First-principles data

1. OH/H-terminated Si(100)-(2×1) (one of each per dimer, all OH on the same side of the dimer row), surface Si atom (bonded to H and 2 Si, and to O of the adsorbate; 1.4 Å below the adsorbate-free surface's top heavy atom) beside reacted N2O (split into N2 (with no bond to the surface) and O (on Si)), areal coverage of 0.85 per square nanometer: r²SCAN ΔSCF on r²SCAN+rVV10 geometries (remark: other products may be lower) silicon 2p3/2 ionisation energy referred to the adsorbate-free surface's vacuum level after calibration against a single measured line 104.80 eV, Si 2p3/2 binding energy shift relative to the substrate peak 1.23 eV, initial-state Si 2p3/2 chemical shift referenced to the substrate signal 0.56 eV, relaxation contribution to the Si 2p3/2 chemical shift with respect to the substrate peak 0.67 eV
2. amorphous Si3N4 with 4.3 NH2 and 4.3 NH per nm², reaction [C5HF6O2]* + Ru(EtCp)2 → EtCp* + [C5HF6O2]Ru(EtCp) (Ru(EtCp)2 = bis(ethylcyclopentadienyl)ruthenium) at a full inhibitor layer of hexafluoroacetylacetone (enol) (bound by Hhfac + NH2* → C5HO2F6* + NH3; 1.7 per nm²), 1.16 nm² cell, gas at 10 Pa: transition-state theory on HSE06-D3(BJ)//r²SCAN+rVV10 (remark: not checked against measurements; from a constrained structure, not a true saddle; its edge-sharing tetrahedra may be unusually reactive; one patch of a glass that a learned potential made; the slab has a lower form; with estimated vibrations) log k (base 10, k in s⁻¹) for the surface reaction from the adsorbed state at 250 °C -39.0
3. the reaction SiH4* + F* → SiH3* + HF* on Mo(110) precovered with 7.1 F per nm², 1.12 nm² cell: r²SCAN+rVV10//rev-vdW-DF2 (remark: the same calculation in rev-vdW-DF2 missed its lab check on clean surfaces' barriers; the layer rearranges into a higher form than its reference, and a lower one may exist; an adsorbed state may be short-lived; only an estimate, as no saddle converged) E_TS − E(separately adsorbed products) 0.53 eV
4. MoOCl2(ads) → MoCl2(ads) + O(ads) on hexagonal MoSi2(10-11) (Si termination): optB88-vdW//rev-vdW-DF2 (remark: the same calculation in rev-vdW-DF2 missed its lab check) E_TS − E_IS, with the adsorbed reactant as initial state 1.24 eV
5. gas-phase dissociation InCl3(NCMe)⁺ → InCl2(NCMe)⁺ + Cl, NCMe: acetonitrile: ωB97M-V//ωB97X-D3(BJ) (remark: not checked against measurements) energy change on dissociation at 0 K 0.80 eV
6. Ge dangling bond with three Ge back-bonds in the near-interface region of Ge(001) covered by GeO2, 1.5 Å into the Ge from interface 2, total charge 0, reaction: Ge• + H2 → Ge-H + H: RPBE (remark: one path at one site in one model; the released atom ends up bonded, not free; not checked against measurements) forward reaction barrier 1.28 eV
7. the gas-phase reaction NbOBr3 → NbOBr2 + Br: a collision-limit estimate on CCSD(T)//PBE0-D3(BJ) (remark: not checked against measurements) log10 k_∞ (s⁻¹), upper bound, 200 °C -22.8, log10 k_∞ (s⁻¹), upper bound, 300 °C -15.8, log10 k_∞ (s⁻¹), upper bound, 400 °C -10.9
8. amorphous In-Ga-Zn oxide (In:Ga:Zn = 3:1:2), O atom (bonded to 1 In, 1 Ga and 1 Zn; 2.73 Å from the defect) at interstitial H (charge -1; as H on metal; nearest metals Zn at 1.6 Å, In at 2.1 Å, Zn at 2.6 Å, Zn at 2.7 Å and Zn at 3.1 Å): HSE06 on r²SCAN geometries (remark: such values missed their lab check; a learned potential made the glass; usually not the lowest form at this charge) C_Q (e²qQ/h) of ¹⁷O 4.41 MHz